First-principles data

compound	symmetry	theory	calculated smallest direct gap [eV]
orthorhombic AlO	Immm	DD-r²SCANH	3.834